Simulation summary

Formula & Symmetry & Functional & Result \\
\hline
NbSBr$_{3}$ & C2/c, No. 15 & r²SCAN+rVV10 & abs(C$_{Q}$) for S 30.6 MHz; maximum sulfur nuclear quadrupole resonance (NQR) frequency 15.3 MHz \\
CoNbZr & Fddd, No. 70 & r2SCAN & abs(C$_{Q}$) for Nb 22.2 MHz; maximum niobium nuclear quadrupole resonance (NQR) frequency 3.53 MHz; zz component of the Co electric-field-gradient tensor in its principal axis system -1.54 ×10²¹ V/m²; cobalt electric field gradient (EFG) asymmetry parameter 0.05; abs(C$_{Q}$) for Co 15.6 MHz; maximum cobalt nuclear quadrupole resonance (NQR) frequency 3.35 MHz \\